Within r2SCAN+rVV10, a polar o-phase (Pca21) ZrO$_2$ (010) film with 6 layers of metal ions and vacuum on both sides (polar axis c, 2×1 cell, bare, doped with 1 La for Zr and 1 interstitial H per 54 Å² cell, dopants in the middle layers) (remark: not checked against measurements; the doped film is only metastable) is found to have a solution energy (taking up hexagonal La2O3 and H2O and giving off monoclinic ZrO2) of -0.524 eV per La and a magnitude of the change on doping in the vacuum-level step of 0.56 eV.